Computed values

| Formula | Case | Method | d(Br–H) at the TS (bond formed) [Å] | R(Ge-H) in the transition-state geometry, bond broken [Å] | R(Ge-Br) in the transition-state geometry, bond broken [Å] | Lower bound on the imaginary frequency of the transition state [cm-1] |
|---|---|---|---|---|---|---|
| otherwise Cl-passivated Ge(001)-2×1 surface | reaction Br* + H* → HBr(g) (recombinative desorption) at the two atoms of one dimer (Ge-Br and Ge-H), 2.56 nm² simulation cell | r2SCAN+rVV10 | 1.50 | 2.31 | 2.66 | 75 |